We ran PBEsol ΔSCF on r2SCAN+rVV10 geometries on an Al atom (in CH5AlN; bonded to N and C, and to 2 N of the surface) of the adsorbed product of the step N-AlMe2* + NH3 → N-AlMe(NH2)* + CH4 (earlier: AlMe3 monomer binds at N-H and loses Me as CH4) on AlN(10-10) fully covered with Al-NH$_2$ and N-H groups (one NH$_2$ per top Al, one H per top N) (coverage 1.08 per nm²) (remark: its lab check passed, but had no case like this; its calibration, in a metal, may not carry over; the product may have lower forms) and found that its core-level Al 2p3/2 binding energy (from the vacuum level of the adsorbate-free surface, calibrated to one measured line) is 77.16 eV. We ran rev-vdW-DF2 on the dissociation of adsorbed HN(CH$_3$)$_2$ into adsorbed N(CH$_3$)$_2$ and H on Cu(111) (remark: this method missed its lab check) and found that its activation barrier from the adsorbed reactant is 1.60 eV and its energy of the transition state relative to the gas-phase reactant is 0.72 eV. When Ruddlesden-Popper-type Sr$_2$HfO$_4$ ((001) film at -2% biaxial strain, space group Pbca) is calculated with DFT-PBEsol (remark: not checked against measurements), the strain energy relative to the stress-free cell is 26.9 meV per formula unit and the mean in-plane stress (positive if tensile) is -1.6 GPa. When the etch step (*Si)2SiCl2 + HCl(g) → (*Si)SiCl3 + *SiH (HCl breaking the Si-Si back bond; once the site has reacted with 1 HCl) on Si(100)-(2×1), with one Cl on each dimer atom (1.18 nm² cell) is calculated with transition-state theory on rev-vdW-DF2//r2SCAN+rVV10 (remark: r2SCAN+rVV10 missed its lab check on barriers; includes the strain of a crowded layer), the log10 of the rate of crossing the barrier in s⁻¹ (from the gas at 1 Torr, per free site, 25 °C) is -21.1, the log10 of the rate of crossing the barrier in s⁻¹ (from the gas at 1 Torr, per free site, 250 °C) is -11.0, the log10 of the rate of crossing the barrier in s⁻¹ (from the gas at 1 Torr, per free site, 600 °C) is -5.5, the log10 of the rate constant of crossing the barrier in s⁻¹ (from the adsorbed state, 25 °C) is -15.4 and the log10 of the rate constant of crossing the barrier in s⁻¹ (from the adsorbed state, 250 °C) is -4.3. We ran DFT (r2SCAN) on polar orthorhombic (Pca21) HfO2 with Ce on 6.25% of the cation sites ((001) film at +2% biaxial strain, one quasi-random Hf30Ce2O64 cell, uniform polarization reversal with the polar and spacer layers swapping roles) (remark: the same calculation in r2SCAN+rVV10 missed its lab check; real films switch at far lower fields) and found that its intrinsic coercive field from the path's steepest slope (forward) is 21.4 MV/cm and its intrinsic coercive field from the path's steepest slope (backward) is 21.6 MV/cm. When CH3CH(CH3)CH3* formation via Ti(CH3CH(CH2)CH3)I3* + H* → TiI3* + CH3CH(CH3)CH3* on the Al3Ti(110) surface terminated by aluminum is calculated with RPBE//rev-vdW-DF2 (remark: this method puts whole depositions too far uphill), the reaction energy (each species adsorbed separately) is -1.20 eV. We ran hybrid DFT (HSE06) on a Ge vacancy near the interface of pseudomorphic Si0.75Ge0.25 on Si(001) (2.1 Å into the Si0.75Ge0.25 from interface 1, at a site bonded to 4 Si) (remark: one site in one model) and found that its net spin moment (charge state +1) is 1 μB, its shortest distance across the vacancy, Si-Si (charge state +1) is 3.16 Å and its largest Hirshfeld spin of one atom, on Si (charge state +1) is 0.44 μB. We ran r2SCAN with semicore states on an O atom (bonded to 2 In and 1 Ga at 1.85 to 2.11 Å) in amorphous InGaZnO4 of low density (4.75 g/cm³) (defect-free, quenched sample 5) (remark: such values missed their lab check; a learned potential made the glass) and found that its quadrupole coupling C_Q of ¹⁷O is 5.46 MHz. When a 3-atom Ir cluster on hydroxylated monoclinic HfO2(-111), with 2.3 terminal OH and 2.3 bridging OH per nm² (lowest form found, including any reaction with the surface) is calculated with DFT-PBEsol (remark: the same calculation in r2SCAN+rVV10 missed its lab check; may include a change of the surface itself; it reacts with the surface, and a lower structure may well be missing), the binding energy per atom against isolated adatoms (positive if bound) is 1.21 eV, the energy per atom relative to the bulk metal is 2.98 eV and the binding energy per atom against free atoms (positive if bound) is 5.40 eV. We ran r2SCAN on r2SCAN+rVV10 geometries on the reaction Si-OH + H2 → Si-H + H2O of one molecule with one Si-OH bond in amorphous SiO$_2$ (OH/Si = 1/6, modeled as Si$_{36}$O$_{75}$H$_6$) (at one 1.62 Å bond picked as typical, with the attacked Si bonded to 4 O, and the leaving O to 1 H and 1 Si at an angle of 124° to the bond) (remark: the same calculation in r2SCAN+rVV10 missed its lab check on reaction energies; the glass is a bond-switching model) and found that its reaction energy (from the free gas and the empty glass, with the by-product removed to the gas, negative if favourable) is 1.12 eV. When the reaction Si-C + H2O → Si-OH + H-C of one molecule with one Si-C bond in OSG (SiCOH) with a Si-CH$_2$-Si to Si-O-Si ratio of 1:3 (Si$_{32}$C$_{16}$O$_{48}$H$_{32}$ cell) (at one 1.86 Å bond picked as typical, with the attacked Si bonded to 2 O and 2 C, and the leaving C to 2 H and 2 Si at angles of 108°, 110° and 118° to the bond) is calculated with PBE0-D3(BJ) on r2SCAN+rVV10 geometries (remark: barely checked against measurements; the glass is a bond-switching model; probably about 0.2 eV too low, to judge by coupled cluster on molecules), the transition-state energy (relative to the free gas and the empty glass) is 2.06 eV and the activation barrier (from the molecule's lowest state beside the bond) is 2.56 eV. When atomic hydrogen adsorbed on molybdenum (110) with C$_6$H$_6$ preadsorbed at 1.7 per nm² (1.75 nm² cell) is calculated with r2SCAN+rVV10//rev-vdW-DF2 (remark: the same calculation in rev-vdW-DF2 missed its lab check on clean surfaces; the clean surface's cell may differ in width), the change in adsorption energy from the clean surface (positive if weaker) is -0.01 eV.